Computed values

Calculations on orthorhombic Ta-Pd-Au compound TaPd2Au (Pmmm) with r²SCAN yield an imaginary part of the dielectric constant due to interband transitions at 3 eV of 16 and an imaginary part of the dielectric constant due to interband transitions at 5 eV of 9.7.

With r2SCAN+U, we obtain for rhombohedral thallium nickel iridium oxide TlNi2IrO6 (R3) a cell volume per atom of 11 A^3/atom.

Calculations on hexagonal scandium aluminum arsenide Sc6AlAs2 (P-62m) with r²SCAN yield a compression modulus of 80 GPa.

Calculations on cubic Sc-Mg-Cu compound ScMgCu2 (Fm-3m) with r²SCAN yield a reflectivity (450 nm) of 39 %, a reflectivity (550 nm) of 40 %, a reflectivity (633 nm) of 66 % and a reflectivity (650 nm) of 70 %.

Calculations on cubic cobalt palladium sulfide Co5PdS8 (F-43m) with HSE yield a theoretical E_gap of 0.0 eV.

With r²SCAN, we obtain for tetragonal NH4AgBr3 (P-4m2) a reflection dip wavelength λ_dip of 450 nm and a reflectance at the dip of 0.0 %.

With r²SCAN, we obtain for tetragonal Mg-Au-Al compound Mg5Au4Al (P4/mmm) a plasma frequency ω_p of 7.65 eV, a √⟨v_F²⟩ of 11.6 ×10⁵ m/s, a ρ_0 × λ of 10.2 ×10⁻¹⁶ Ω m², a smallest principal plasma frequency of 7.32 eV, an ω_p,max of 7.82 eV and a ρ_0λ along the best axis of 9.91 ×10⁻¹⁶ Ω m².

Calculations on Ba2PdZn3 (Fmmm) with r²SCAN yield a cell volume per atom of 27 A^3/atom.

With r2SCAN+rVV10, we obtain for triclinic C8H5ClN2O6 (P-1) an enthalpy of formation of -0.2 eV/atom.

Calculations on trigonal cesium niobium oxide Cs3Nb5O14 (P31m) with r²SCAN yield a r2SCAN band gap without spin-orbit coupling of 4.14 eV.

Calculations on orthorhombic Pd-Pt-Cu compound PdPtCu2 (Cmmm) with r²SCAN yield a D(E_F) of 0.60 per eV per atom.

With r²SCAN, we obtain for Y2RhAl3 (P63/mmc) an absorption cross section per particle volume (C_abs/V) for a small sphere immersed in water, 400 to 700 nm of 15 μm²/μm³ and an absorption cross section per particle volume (C_abs/V) for a small sphere immersed in water, 700 to 1350 nm of 5.7 μm²/μm³.

With r2SCAN+rVV10, we obtain for C12H7Cl4NO2S (P-1) a magnitude of the S quadrupole coupling constant of 7.30 MHz and a highest ν_NQR(S) of 3.66 MHz.

With r2SCAN+rVV10, we obtain for trigonal Cs2PoO3 (P321) a mean atoms-in-molecules (AIM) charge on Cs of 0.85 e, a mean atoms-in-molecules (AIM) charge on Po of 1.97 e and a mean atoms-in-molecules (AIM) charge on O of -1.22 e.

With r²SCAN, we obtain for hexagonal Nb-Rh-Zn compound NbRhZn (P-62m) an absorption cross section per particle volume (C_abs/V) for a small sphere immersed in water, 400 to 700 nm of 11 μm²/μm³ and an absorption cross section per particle volume (C_abs/V) for a small sphere immersed in water, 700 to 1350 nm of 4.1 μm²/μm³.

Calculations on orthorhombic lanthanum zinc gallium germanide LaZn2GaGe (Imm2) with r²SCAN yield a D(E_F) of 0.22 per eV per atom.

With r²SCAN, we obtain for orthorhombic gadolinium platinum germanide GdPtGe (Pnma) a largest on-site spin moment (sphere-integrated) of 7.06 μ_B and an energy of the lowest competing magnetic order relative to the lowest altermagnetic order of -4.1 meV per magnetic atom.

Calculations on tetragonal Zn-Ga-Al compound ZnGa8Al2 (P4/mmm) with r²SCAN yield an imaginary part of the dielectric constant due to interband transitions at 3 eV of 4.7 and an imaginary part of the dielectric constant due to interband transitions at 5 eV of 0.87.

With r²SCAN, we obtain for monoclinic Y6Si2AsSe3 (C2/m) a number of electrons in occupied 4d states per Y atom of 2.0, a number of electrons in occupied 3p states per Si atom of 3.3, an occupied Si 3p band centre relative to E_F of -1.73 eV, a number of electrons in occupied 4s states per As atom of 1.5, an occupied As 4s band centre relative to E_F of -11.16 eV and a number of electrons in occupied 4p states per As atom of 4.0.

Calculations on rhombohedral ordered Hg0.5Zn0.5Te (R3m) with r2SCAN+rVV10 yield an electron effective mass in the ab plane of 0.045 mₑ and an electron effective mass along [001] of 0.065 mₑ.

Calculations on orthorhombic Mg2Zr3PdPt2Al (Amm2) with r²SCAN yield an unscreened free-carrier plasma energy ħω_p of 3.46 eV, a lowest of the three principal unscreened plasma energies of 2.43 eV, a lowest plasmon excitation energy of 14.93 eV, a LSPR quality factor −ε′/ε″ (λ = 633 nm) of 0.27, a percentage of solar radiation absorbed by an opaque slab of 40 % and a T_vis of a 10 nm film of 23 %.

Calculations on orthorhombic Nb-Rh-In compound Nb3Rh4In (Pmma) with r²SCAN yield a reflectivity (450 nm) of 56 %, a reflectivity (550 nm) of 56 %, a reflectivity (633 nm) of 60 % and a reflectivity (650 nm) of 60 %.

Calculations on BaSrFe2O6 (P4/mmm) with HSE yield a theoretical E_gap of 0.0 eV.

Calculations on cubic Np-Ru compound NpRu2 (Fd-3m) with r²SCAN yield an elastic shear modulus of 26.0 GPa, a Young's modulus of elasticity of 74.2 GPa, a Poisson ratio (ν) of 0.43, a crystallographic density D_x of 13.8 g/cm³, a B of 168 GPa and a Ranganathan–Ostoja-Starzewski anisotropy index of 1.2.